First-principles data

## amorphous SiO2 slab carrying 4.1 F atoms per nm² of surface, etch step (*O)2SiF2 + CH3F(g) → (*O)SiF3 + *OCH3 (CH3F breaking the Si-O back bond; once the site has reacted with 1 HF), at the silicon atom that originally has 1.56 and 1.57 Å Si-F bonds and 1.60 and 1.60 Å Si-O bonds, losing the 1.60 Å bond, 1.45 nm² per cell
HSE06-D3(BJ)//r²SCAN+rVV10 with a ωB97M-V cluster correction results
remark: not checked against measurements; one patch of a glass that a learned potential made; one site of one small amorphous model; the surface is metastable, as it has a lower form
reactant adsorption energy (negative if bound): -0.30 eV
reaction energy ΔE_r (product relative to isolated reactants): -0.42 eV

## Ge(110) with a monolayer of H (one on each outermost Ge atom), etch step (*Ge)(*GeH)2Ge• + COF2(g) → (*Ge)(*GeH)2GeF + COF(g) (the dangling bond taking F from COF2), A_cell = 1.36 nm²
HSE06-D3(BJ)//r²SCAN+rVV10 results
remark: not checked against measurements
reactant adsorption energy (negative if bound): -0.17 eV
net energy change from isolated reactants to isolated products: 0.54 eV
adsorbed product complex energy with respect to the isolated reactants: 0.36 eV
desorption energy of the gas-phase product: 0.18 eV

## β-phase Si3N4(0001) with surface group densities of 6.0 nm⁻² (NH2) and 6.0 nm⁻² (NH), reaction N-H* + VOCl3 → N-VOCl2* + HCl (first ligand exchange), in-plane supercell area 1.50 nm²
HSE06-D3(BJ)//r²SCAN+rVV10 results
remark: not checked against measurements
adsorption energy before reaction (negative if bound): -1.17 eV
E(separated products) − E(separated reactants): -0.58 eV
product-complex energy relative to the separated reactants (products adsorbed, not yet desorbed): -1.09 eV
product desorption energy: 0.51 eV